compound & symmetry & method & linear thermal expansion coefficient α$_c$ at 300 K calculated with a machine learning interatomic potential [×10⁻⁶ K⁻¹] \\
\hline
Be(CN)$_2$ & P-43m, cubic & a learned potential, quasi-harmonic to first order, on a structure that the potential relaxed and DFT didn't & -8.7 \\